Simulation summary

Crystal	Case	Method	Remark	Defect–domain-wall binding energy (positive = attractive) [eV]	Energy difference between the two domains (absolute value) [eV]
substitutional P on the N site at the 180° domain wall lying in the (10-10) plane of wurtzite AlN	zigzag-type IDB*, defect charge state 0, defect coverage of one per 93 Å² of wall	r2SCAN on r2SCAN+rVV10 geometries	not checked against measurements	0.031	0.000
vacancy on the O sublattice at the 180° ferroelectric domain wall on (010) in polar orthorhombic (Pca2₁) HfO<sub>2</sub>	reversal of the tetragonal pattern with no offset of the polar layers, giving a local Pbca motif, +2 charge state, defect at (0.25, 0.75, 0.25) referred to the nonpolar parent lattice, oxygen site with 3-fold coordination, wall coverage of one defect per 53 Å²	HSE06 on r2SCAN+rVV10 geometries	not checked against measurements; uncorrected for its images' field, which can attract the wall	-0.002	0.001